Calculated properties

compound	symmetry	case	method	ionization potential [eV]
Si₂Sn (010) surface	Imm2	H-passivated thin film, t = 18.4 Å	BLYP	4.31